Computed values

Within PET-OMAD-S (machine-learned potential), In2BiSbSe4 (P2/m) (-1.6% biaxial strain in the (001) plane) is found to have an energy relative to the unstrained cell of 1.704 meV/atom and a mean in-plane stress, positive in tension of -0.660 GPa.

Within r²SCAN, MgTa2O6 (P42/mnm) (+1.5% biaxial strain in the (001) plane) is found to have an energy relative to the unstrained cell of 5.595 meV/atom and a mean in-plane stress, positive in tension of 5.145 GPa.

SiC (Cmmm) (-0.8% biaxial strain in the (001) plane) was studied in SCAN+rVV10, where its energy relative to the unstrained cell equals 1.801 meV/atom and its mean in-plane stress, positive in tension equals -2.427 GPa.

Within MS2, Ga3PAs2 (#156) (uniaxial [0001] strain of +1.5%) is found to have an energy relative to the unstrained cell of 2.255 meV/atom and a uniaxial stress, positive in tension of 2.150 GPa.

KInC2O6 (R-3) (-0.8% biaxial strain in the (0001) plane) was studied in TM, where its energy relative to the unstrained cell equals 0.603 meV/atom and its mean in-plane stress, positive in tension equals -0.775 GPa.

InAl3AsSb3 (#8) (biaxially strained by +1% in the (001) plane) was studied in GGA-PBEsol, where its energy relative to the unstrained cell equals 1.630 meV/atom and its mean in-plane stress, positive in tension equals 0.903 GPa.

Within GGA-PBEsol, Cu2ZnSiS2Se2 (#42) (ε_biax = -3% in the (001) plane, all other strains zero) (remark: doubtful: two programs disagree under PBEsol) is found to have an energy relative to the unstrained cell of 20.76 meV/atom.

Within CHGNet 0.3.0 (machine-learned potential), Sr2CuZnO4 (#123) (biaxially strained by -1% in the (001) plane) is found to have an energy relative to the unstrained cell of 1.203 meV/atom and a mean in-plane stress, positive in tension of -1.299 GPa.